{"formula": "Sc2InSe4", "sg": "Cmcm", "xc": "r²SCAN", "bulk modulus [GPa]": 58}
{"formula": "Rb2HgSe2", "sg": "#55", "xc": "r²SCAN+rVV10", "density [g/cm³]": 4.97, "energy above competing phases [meV/atom]": -34, "cohesive energy [eV/atom]": 2.57}